r2SCAN gives NbTlO4 (P2/c, No. 13) an atomic volume of 12.8 Å^3/atom.

r2SCAN gives PtAgO2 (C2/m, No. 12) an atomic volume of 13.2 Å^3/atom.

r²SCAN+rVV10 gives Bi2Cu2Sr (P2_1/m, No. 11) a bare conduction-electron plasma energy Ep of 4.30 eV, a lowest of the three principal unscreened plasma energies of 2.35 eV, a lowest plasmon frequency of 12.31 eV, a solar energy absorption of an opaque layer of 47 %, a VLT (10 nm film) of 28 % and an energy width ΔE of the hyperbolic window of 0.26 eV.

r²SCAN+rVV10 gives La2TeS (R-3m, No. 166) an Im ε_inter at ħω = 0.5 eV of 81, an Im ε_inter at ħω = 0.75 eV of 40, an Im ε_inter at ħω = 1 eV of 25, an Im ε_inter at ħω = 1.25 eV of 18, an Im ε_inter at ħω = 1.5 eV of 7.9 and an Im ε_inter at ħω = 2 eV of 2.9.

r2SCAN predicts that BiCm3O7 (Cmcm) has an atomic volume of 14.9 Å^3/atom.

r²SCAN+rVV10 predicts that Cs2CeSnS4 (P2/m) has an electron band mass of 16.00 m₀.

r2SCAN gives Mn2ScB4 (Immm, No. 71) a reflectivity (450 nm) of 49 %, a reflectivity (550 nm) of 51 %, a reflectivity (633 nm) of 56 % and a reflectivity (650 nm) of 57 %.

r²SCAN+rVV10 gives ScAgBaTe2Se (Cmcm, No. 63) an EFG Vzz (Sc) of 1.41 ×10²¹ V/m², an EFG asymmetry parameter η at the Sc site of 0.23, an absolute value of the nuclear quadrupole coupling constant of scandium of 7.49 MHz, a Sc NQR frequency ν_NQR (highest line) of 1.60 MHz, an EFG Vzz (Te) of 8.35 ×10²¹ V/m² and an EFG asymmetry parameter η at the Te site of 0.74.

r2SCAN gives LaGaAl2 (Amm2) a bare conduction-electron plasma energy Ep of 3.53 eV, a lowest of the three principal unscreened plasma energies of 2.60 eV, a lowest plasmon frequency of 13.38 eV, a quasi-static Q_LSPR (−ε1/ε2) at 633 nm of 0.27, a solar energy absorption of an opaque layer of 38 % and a VLT (10 nm film) of 18 %.

r2SCAN gives YBa5O6 (C2/m, No. 12) a C11 of 141 GPa, a C12 of 57.0 GPa, a C13 of 54.5 GPa, a C22 of 134 GPa, a C23 of 51.0 GPa and a C33 of 141 GPa.

r²SCAN+rVV10 gives SnIn2BiTe4 (P2/m, No. 10) an average interband dielectric loss factor ε″ over the 800–2500 nm band of 35.

r2SCAN predicts that Mn6Ge2B (P-62m, No. 189) has a Ge magnetic moment of -0.18 μB and a B magnetic moment of -0.29 μB.